HfZr2Co3Zn3In3 (Imm2), +1% biaxial strain in the (001) plane | PET-MAD-S 1.6 (machine-learned potential) | energy relative to the unstrained structure 1.450 meV atom⁻¹ | average in-plane stress (tensile positive) 1.445 GPa
MgZnO2 (P-3m1), +0.5% uniaxial strain along [0001] | PET-OMat-S (machine-learned potential) | energy relative to the unstrained structure 0.196 meV atom⁻¹ | uniaxial stress σ (positive in tension) 1.291 GPa
trigonal Te4As3PI4 (P3m1), ε_[1-100] = +1.6%, uniaxial | LDA | energy relative to the unstrained structure 1.366 meV atom⁻¹ | uniaxial stress σ (positive in tension) 0.951 GPa
LiSc2NbO6 (R3), +4.5% biaxial strain in the (0001) plane, other dimensions held | PBEsol | energy relative to the unstrained structure 45.15 meV atom⁻¹ | average in-plane stress (tensile positive) 12.94 GPa
Rb3K3TeS2Se3 (R3), -1.5% uniaxial strain along [1-100] | PET-OMat-S (machine-learned potential) | energy relative to the unstrained structure 0.522 meV atom⁻¹ | uniaxial stress σ (positive in tension) -0.289 GPa
tetragonal ordered CaS0.5Se0.5 (P4/mmm), biaxial ε_∥ = +1.5%, (001) plane | PBEsol | energy relative to the unstrained structure 4.408 meV atom⁻¹ | average in-plane stress (tensile positive) 1.929 GPa
CdSbO2F (P21/m), +1% biaxial strain in the (100) plane | LDA | energy relative to the unstrained structure 1.325 meV atom⁻¹ | average in-plane stress (tensile positive) 1.391 GPa
Sc4SiSe3 (I4/mmm), +2% uniaxial strain along [100] | PET-OMAD-S (machine-learned potential) | energy relative to the unstrained structure 4.647 meV atom⁻¹ | uniaxial stress σ (positive in tension) 3.636 GPa
monoclinic GaGeTe (C2/m), uniaxial ε_[100] = +2.25%, ε_⊥ = 0 | r2SCAN+rVV10 | energy relative to the unstrained structure 4.152 meV atom⁻¹ | uniaxial stress σ (positive in tension) 2.096 GPa
MgC2 (P42/mnm), +1.6% biaxial strain in the (110) plane, other dimensions held | PBEsol | energy relative to the unstrained structure 3.577 meV atom⁻¹ | average in-plane stress (tensile positive) 3.056 GPa
tetragonal B4P2AsSb (P-4m2), ε_[001] = -4.5%, uniaxial | PBEsol | energy relative to the unstrained structure 21.17 meV atom⁻¹ | uniaxial stress σ (positive in tension) -10.78 GPa
InAlGa2TeSe3 (Cm), -0.8% biaxial strain in the (100) plane | LDA | energy relative to the unstrained structure 1.036 meV atom⁻¹ | average in-plane stress (tensile positive) -0.792 GPa
W4Mo (Fmmm), +2.4% uniaxial strain along [010], other dimensions held | PET-OMAD-S (machine-learned potential) | energy relative to the unstrained structure 11.80 meV atom⁻¹ | uniaxial stress σ (positive in tension) 9.826 GPa
rock-salt MgO, ε_[001] = +1%, uniaxial | PET-OMAD-S (machine-learned potential) | energy relative to the unstrained structure 0.698 meV atom⁻¹ | uniaxial stress σ (positive in tension) 2.338 GPa
BaMgB2O5 (C2), +0.5% biaxial strain in the (100) plane | PBEsol | energy relative to the unstrained structure 0.210 meV atom⁻¹ | average in-plane stress (tensile positive) 0.517 GPa
α′-Ag3In (Pm-3m), ε_[111] = +1%, uniaxial | HSE06 (remark: doubtful: the k-mesh, or the interpolation on it, may be too coarse) | energy relative to the unstrained structure 0.729 meV atom⁻¹ | uniaxial stress σ (positive in tension) 1.228 GPa